[G0W0@ωB97X-D3(BJ)//ωB97X-D3(BJ)] gaseous Bi(OMe)2, name: dimethoxobismuth (remark: not checked against measurements): IE of occupied level 1, numbered from the top with degenerate levels merged = 7.7 eV, IE of occupied level 2, numbered from the top with degenerate levels merged = 9.8 eV, IE of occupied level 3, numbered from the top with degenerate levels merged = 10.1 eV, IE of occupied level 4, numbered from the top with degenerate levels merged = 10.7 eV, IE of occupied level 5, numbered from the top with degenerate levels merged = 10.7 eV, IE of occupied level 6, numbered from the top with degenerate levels merged = 10.9 eV
[DD-PBE0 on HSE06 geometries] α-Al2O3, lanthanum incorporated on the aluminum sublattice next to fluorine incorporated on the oxygen sublattice (La_{Al}–F_{O}), charge 0, spin 1/2, about C1 symmetry, nucleus: O with 4 Al at 1.87 to 2.01 Å, 1.9 Å from the atom with the most spin (remark: this charge is never the stable one): ¹⁷O isotropic hyperfine coupling constant = -65.7 MHz, electron–nuclear dipolar coupling constant T for ¹⁷O (A∥ = A_iso + 2T) = -5.20 MHz, ¹⁷O quadrupole coupling constant = 1.70 MHz, integrated spin magnetization in the atom's Voronoi volume = 0.053 electrons
[HSE06 on r2SCAN geometries] a-GaZnO (Ga:Zn = 1:5), O atom (bonded to 1 Ga and 3 Zn; 3.36 Å from the defect) (the higher in coupling of 2 such) at an O vacancy (charge +2; the missing O was bonded to 2 Ga and 1 Zn; nearest metals Ga at 1.9 Å, Zn at 2.2 Å, Zn at 3.3 Å, Zn at 3.5 Å and Zn at 3.5 Å) (remark: such values missed their lab check; a learned potential made the glass; includes a lasting rearrangement of the glass): C_Q(¹⁷O) = 2.61 MHz
[r2SCAN meta-GGA] regular Si–O bond near the interface in a HfO2/SiO2/Si(110) stack, 1.0 Å into the amorphous SiO2 from interface 1, the upper (110) face of Si against SiO2, total charge 0, reaction: among the atoms of Si-O + HF, a step that breaks O-H and F-H and forms O-H, Si-F, O-Hf and Si-F (remark: one path at one site in one model; not checked against measurements): EIS relative to neutral site + HF(g) = -0.12 eV, ΔEFS vs. neutral site + HF(g) = 0.34 eV
[r2SCAN+rVV10 on rev-vdW-DF2 geometries] clean RuAl(110), ordered monolayer of the alkyne C20H38 (R-C≡CH → RCC* + ½ H2, R = octadecyl), molecules packed at 5.32 per nm², 2 to a cell (remark: not checked against measurements; r2SCAN+rVV10's magnetism here may be an artefact): energy change per molecule on reaction of the gas with the uncoated surface (negative if energy is released) = -3.72 eV, Φ_bare = 4.81 eV
[RPBE ΔSCF on r2SCAN+rVV10 geometries] pristine TiN(100), I atom (in I3Si; bonded to Si, and to Ti of the surface; one of 2 alike) of reacted SiI4 (split into I3Si (on Ti) and I (on Ti)), areal coverage of 0.86 per square nanometer (remark: its lab check passed, but had no case like this; other products may be lower): EB(I 3d5/2) (EF = 0, calibrated to one experimental line) = 620.22 eV
[LAK on r2SCAN geometries] ZnO (P63mc) with Sr on 1.39% of the Zn sites (5.9×10²⁰ cm⁻³), periodic array of neutral dopants, at the undoped r2SCAN lattice, no spin-orbit coupling (remark: not checked against measurements): number of free charge carriers in the host bands per impurity atom = 0.00
[HSE06 hybrid DFT] near-interface trivalent silicon (two Si back bonds, one O back bond), Al2O3 on Si(001), 0.6 Å into the Si from interface 1, the upper (001) face of Si against Al2O3, total charge 0, reaction: among the atoms of Si-H + HCl, a step that breaks Si-H and O-H and forms Si-Cl, Al-O and H-H (remark: one path at one site in one model; the products have a lower arrangement; not checked against measurements): energy difference between final and initial states, E_f − Ei = 0.56 eV